DFT results

Calculations on LiNSSr2 [P4/mmm] with r²SCAN-L yield an effective mass of electrons of 0.28 m₀.

Calculations on B4PAs2Sb [Pmm2] with PET-MAD-S 1.6 (machine-learned potential) yield a VRH shear modulus G of 115.6 GPa, an E_VRH of 269.4 GPa, a Poisson's ratio from the Hill-averaged bulk and shear moduli of 0.165, a Vickers hardness predicted by an empirical model of 17.46 GPa, a longitudinal wave velocity of the polycrystalline aggregate of 7.536 km s⁻¹ and a S-wave velocity of the polycrystalline material of 4.775 km s⁻¹.

Calculations on Co3Pt2 [R-3m] (using the Pt2Cu3 cell parameters) with DFT (r2SCAN) yield a total magnetic moment per atom of 1.28 μB/atom.

Calculations on Ga3HfNb3Ti3Zr2 [Cmm2] with hybrid DFT (HSE06) yield a theoretical band gap of 0.00 eV.

Calculations on ZrTiAg2Si4 [P4mm] with r²SCAN+SOC yield an atomic volume of 16.1 Å^3/atom.

Calculations on CPb2SiSn4 [I-4] with DFT (PBEsol) yield an atomic volume of 28.1 Å^3/atom.

With hybrid DFT (HSE06), we obtain for AlIn3P3Sb [Pmm2] a theoretical smallest direct gap of 1.196 eV.

With DFT (PBEsol), we obtain for Br2HgI2Zr2 [C2/m] an atomic volume of 31.4 Å^3/atom.

With hybrid DFT (HSE06), we obtain for TiSi3C4 [P3m1] a theoretical band gap of 1.69 eV.

Calculations on AsCdP [I212121] with GAM yield an atomic volume of 26.0 Å^3/atom.

Calculations on AsNi5Si [P4/mmm] with hybrid DFT (HSE06) (remark: without LO-TO splitting) yield an ω_max(Γ) of 326 cm⁻¹.

With SevenNet-l3i5 (machine-learned potential), we obtain for AsLa2P4Sc3 [Imm2] a K_0 of 81 GPa.

With DFT (r2SCAN), we obtain for C2NbZr [R-3m] a density of states within about 0.2 eV of the Fermi energy of 0.306 states/eV per atom, an average electron speed at the Fermi level of 6.652 10⁵ m/s, a direction-averaged Drude plasma frequency of 5.705 eV, a free-carrier plasma energy in the ab plane of 5.594 eV, a c-axis unscreened plasma energy of 5.919 eV and an orientationally averaged ρλ figure of merit of 10.90 10⁻¹⁶ Ω m².

With DFT (PBEsol), we obtain for FeMnNi [I4mm] (using the FePdNi cell parameters) a total magnetic moment per atom of 2.20 μB/atom.

Calculations on CsCl-type CoGa (at 6 gigapascals) with DFT (r2SCAN) yield a density of states within about 0.2 eV of the Fermi energy of 0.600 states/eV per atom, an average electron speed at the Fermi level of 2.722 10⁵ m/s, a VRH shear modulus G of 92.43 GPa, an E_VRH of 244.5 GPa, a second-order elastic constant C11 of 295.2 GPa and a second-order elastic constant C12 of 196.5 GPa.

With PBEsol+U, we obtain for barium nickelate (BaNiO3) [P63mc] a direction-averaged optical dielectric constant of 6.114 and a direction-averaged n(0) of 2.473.

Calculations on BeCd2SeTe2 [P3m1] with DFT (PBEsol) yield an atomic volume of 28.3 Å^3/atom.

Calculations on SrIn4AgPd2 [Immm] with hybrid DFT (HSE06) yield a density of states within about 0.2 eV of the Fermi energy of 0.319 states/eV per atom, a VRH shear modulus G of 28.17 GPa, an E_VRH of 73.88 GPa, a Poisson's ratio from the Hill-averaged bulk and shear moduli of 0.311, a longitudinal wave velocity of the polycrystalline aggregate of 3.584 km s⁻¹ and a S-wave velocity of the polycrystalline material of 1.877 km s⁻¹.

With SevenNet-0 (machine-learned potential), we obtain for CNbZr2 [P-6m2] a second-order elastic constant C44 of 19.57 GPa, a Poisson's ratio from the Hill-averaged bulk and shear moduli of 0.370, a longitudinal wave velocity of the polycrystalline aggregate of 4.955 km s⁻¹, a S-wave velocity of the polycrystalline material of 2.247 km s⁻¹ and a θ_D from elastic constants of 289.5 K.

Calculations on cubic CaZrF6 [Fm-3m] with DFT (r2SCAN) yield an atomic volume of 19.4 Å^3/atom.

Calculations on CeIN [P4/nmm] with HSE06+D3(BJ) yield a ΔH_f of -1.93 eV atom⁻¹.

With hybrid DFT (HSE06), we obtain for Au2CsPSe4 [I222] (at 1.5 gigapascals) a theoretical band gap of 2.07 eV.

With SOGGA, we obtain for Cu4Pd3Zn [Im-3m] a density of states within about 0.4 eV of the Fermi energy of 0.355 states/eV per atom and a maximum phonon frequency at Γ (simulation cell) of 262.1 cm⁻¹.

Calculations on B2NP [Pmn21] (at 3 GPa) with DFT (r2SCAN) yield an atomic volume of 8.5 Å^3/atom.